{"compound": "Hf–O bond cleavage in Hf(OH)3-OHf(OH)3 (a cluster model of HfO2) by F⁻ in aqueous solution", "system": "no further explicit waters, etchant at 1 mol/L, a path on which the metal first binds the new group", "method": "ωB97M-V/C-PCM//B3LYP-D4", "remark": "this method missed its lab check; includes the metal's uptake of water; the metal may hold too few waters; with so few waters the separated reactants lie too high, so the etchant seems too reactive; forms with a further bridge, which can be much lower, were left out", "free energy of the product complex with respect to the isolated reactants at 25 °C [kJ/mol]": 1.6}
{"compound": "aqueous cleavage of the Si-O bond of Si(OH)2-O in the ring Si(OH)2O(Si(OH)2O)3 (a cluster model of SiO2) by HF", "system": "extra explicit waters: 3, etchant: 1 M, mechanism: associative", "method": "ωB97M-V/SMD//B3LYP-D4", "remark": "this method missed its lab check", "free energy of the product complex with respect to the isolated reactants at 25 °C [kJ/mol]": -7.0}
{"compound": "Si–Si bond scission by OH⁻ in water for the silicon model cluster SiF3–SiH3", "system": "extra explicit waters: 3, etchant: 1 M, mechanism: associative", "method": "ωB97M-V/SMD//B3LYP-D4", "remark": "this method missed its lab check", "free energy of the product complex with respect to the isolated reactants at 25 °C [kJ/mol]": -185.9}
{"compound": "aqueous cleavage of the Si-Si bond of SiH2-SiH2 in the ring SiH2(SiH2)3 (a cluster model of amorphous silicon) by HF", "system": "extra explicit waters: 3, etchant: 1 M, mechanism: associative", "method": "LC-ωPBE-D3(BJ)/SMD//B3LYP-D4", "remark": "this method missed its lab check", "free energy of the product complex with respect to the isolated reactants at 25 °C [kJ/mol]": -91.3}
{"compound": "HF2⁻ attack in aqueous solution that breaks the Si–Si bond of Si(OH)-Si below the dimer of a nine-atom Si(100) cluster passivated with hydrogen", "system": "extra explicit waters: 3, etchant: 1 M, mechanism: associative", "method": "ωB97M-V/SMD//B3LYP-D4", "remark": "this method missed its lab check", "free energy of the product complex with respect to the isolated reactants at 25 °C [kJ/mol]": -73.6}
{"compound": "Si–Si bond scission by OH⁻ in water for the silicon model cluster Si(SiH3)2(OH)–SiH3", "system": "extra explicit waters: 3, etchant: 1 M, mechanism: associative", "method": "r2SCAN-D4/SMD//B3LYP-D4", "remark": "this method missed its lab check", "free energy of the product complex with respect to the isolated reactants at 25 °C [kJ/mol]": -90.8}
{"compound": "the aqueous cleavage of the Si-O bond of Si(OPO(OH)2)(OSiH3)2-OSiH3 (a cluster model of SiO2) by acid hydrolysis with H3O⁺", "system": "3 further explicit waters, etchant at 1 mol/L, associative path", "method": "LC-ωPBE-D3(BJ)/SMD//B3LYP-D4", "remark": "this method missed its lab check; probably too high, as the hydronium must stay beside the bond", "free energy of the product complex with respect to the isolated reactants at 25 °C [kJ/mol]": 27.8}
{"compound": "aqueous hydrolysis of the Si-O bond of Si(OSiH3)2(NH2)-OSiH3 (SiON cluster model) assisted by H3PO4", "system": "extra explicit waters: 3, etchant: 1 M, mechanism: associative", "method": "ωB97M-V/SMD//B3LYP-D4", "remark": "this method missed its lab check", "free energy of the product complex with respect to the isolated reactants at 25 °C [kJ/mol]": 10.9}
{"compound": "OH⁻-induced Ge–Ge cleavage of GeH(OH)2-GeH3 in water (cluster model for Ge)", "system": "extra explicit waters: 3, etchant: 1 M, mechanism: associative", "method": "r2SCAN-D4/SMD//B3LYP-D4", "remark": "this method missed its lab check", "free energy of the product complex with respect to the isolated reactants at 25 °C [kJ/mol]": -5.0}